Computed values

Formula & Space group & Functional & Remark & ΔH_mix relative to Rh4Pt5 (I4/mmm) and Ag4Pt5 (I4/mmm) [meV/atom] \\
\hline
Ag-Rh-Pt compound Ag3RhPt5 & Fmm2 & LDA (VWN) & doubtful: it includes the strain energy of another functional's geometry & 51.62 \\
Ag-Rh-Pt compound Ag2Rh2Pt5 & Imm2 & r2SCAN+rVV10 & doubtful: it includes the strain energy of another functional's geometry & 83.16 \\